Simulation summary

Formula  Symmetry  Functional  Result  lab value
calcite-type strontium carbonate  R-3c  r2SCAN+U  theoretical density 3.40 g/cm³  SrCO3 (strontianite, Pnma): density 3.7 g/cm³
Sn3Zn11Ge4Sb2Te10 (001) surface  I-4m2  PBEsol  work function Φ 4.3 eV  -